{"compound": "wurtzite ZnO(10-10) hydroxylated to 3.0 terminal and 3.0 bridging OH plus 3.0 adsorbed H2O per nm²", "system": "surface Zn atom (bonded to 3 O, and to S of the adsorbate; 1.4 Å below the adsorbate-free surface's top heavy atom) beside reacted EtSH (split into C2H5S (on Zn) and H2O (with OH from the slab, with no bond to the surface)), surface coverage 0.75 nm⁻²", "method": "r2SCAN on r2SCAN+rVV10 geometries", "remark": "other products may be lower", "initial-state Bader charge of Zn (no core hole) [e]": 1.16, "Bader charge on core-ionised Zn, counting the hole's positive charge [e]": 1.71}